DFT results

HSE06-D3(BJ)//r²SCAN+rVV10 run on amorphous SiO2 with Si-bound CH3 groups at an areal density of 4.1 nm⁻², Mo(CO)6 adsorbed, 1.45 nm² cell (remark: not checked against measurements; one patch of a glass that a learned potential made; the slab may have a lower form) finished: adsorption energy for molecular (undissociated) adsorption, negative if favorable = -0.66 eV
r2SCAN meta-GGA run on amorphous InGaZnO4 (cooled at 270 K/ps), In atom (neighbours O at 2.02, 2.03, 2.08, 2.29 and 2.44 Å; nearest metal In at 3.17 Å; 4.91 Å from the defect) at an O vacancy (charge +1; the missing O was bonded to 2 In, 1 Ga and 1 Zn; nearest metals In at 1.9 Å, Zn at 2.3 Å, In at 2.8 Å, Ga at 3.3 Å and Ga at 3.4 Å) (remark: not checked against measurements; a learned potential made the glass; it may ionize in a larger cell; this method's Ga and In couplings were 30 to 70% too small in two measured radicals; the isotropic part lacks core polarization; this form is never the stable one in HSE06) finished: ¹¹⁵In hyperfine tensor average (Axx + Ayy + Azz)/3 = 150 MHz, ¹¹⁵In hyperfine interaction along the principal axis of weakest coupling = 148 MHz, intermediate-magnitude principal value of the ¹¹⁵In hyperfine tensor = 148 MHz, largest-magnitude principal value of the ¹¹⁵In hyperfine tensor = 155 MHz
r²SCAN ΔSCF on r²SCAN+rVV10 geometries run on amorphous Al2O3 surface at a coverage of 7.2 F atoms per nm², Cl atom (bonded to Zr, and to Al of the surface) of intact adsorbed ZrCl4, coverage 0.90 per nm² (remark: its lab check passed, but had no case like this; one small patch, and a learned potential made the glass; the surface is metastable, as it has a lower form; a bond of the surface opens) finished: Cl 2p3/2 binding energy (referenced to the vacuum level of the adsorbate-free surface, calibrated to one measured line) = 205.57 eV